CoSi (Pnma), +1% uniaxial strain along [010] by optB86b-vdW -> density of electronic states g(E) within roughly 0.2 eV on either side of the Fermi level 0.596 states/eV per atom
V₄LiCuC₂ (No. 187) by WC -> density of electronic states g(E) within roughly 0.2 eV on either side of the Fermi level 0.795 states/eV per atom
beta-zirconium monosilicide, uniaxially strained by +1.2% along [010] by r²SCAN -> density of electronic states g(E) within roughly 0.2 eV on either side of the Fermi level 0.272 states/eV per atom, Fermi-surface average of vF 5.177 10⁵ m/s, strain energy per atom 2.389 meV atom⁻¹, uniaxial stress (tension positive) 3.576 GPa
Ta2CuAl (I4/mmm) by SCAN -> density of electronic states g(E) within roughly 0.2 eV on either side of the Fermi level 0.420 states/eV per atom, Fermi-surface average of vF 5.308 10⁵ m/s